Calculated properties

interstitial O in amorphous InGaZnO4 (cooled at 3 K/ps), at a site where it rests at charge 0 as a peroxide ion, with O bonded to Ga at 2.06 Å, In at 2.37 Å, In at 2.44 Å, and O bonded to Ga at 1.86 Å, In at 2.44 Å by DFT (r2SCAN) (remark: a learned potential made the glass; not checked against measurements, and a related check on crystals missed; the RPA puts such levels lower in energy; one site in one model; includes a lasting rearrangement of the glass) → (0/−2) transition level below the conduction band 0.72 eV